At the HSE06 level, intermetallic SrPt₃Ga₄ [#123] shows an elastic constant C33 of 135.6 GPa, an elastic constant C44 of 22.05 GPa, a Poisson's ratio (Hill average) of 0.416, a longitudinal speed of sound in a polycrystal of 3.448 km/s, a transverse speed of sound in a polycrystal of 1.310 km/s and an elastic Debye temperature of 165.2 K.